First-principles data

PBEsol predicts that a neutral silver-on-magnesium antisite (Ag<sub>Mg</sub>) (next to 7 Ag, 6 Mg and 1 Sn) in rhombohedral Mg<sub>4</sub>Ag<sub>3</sub>Sn (No. 166) (simulation box of 32 atoms) has a DOS within ~0.4 eV of E<sub>F</sub> of 0.281 states/eV per atom.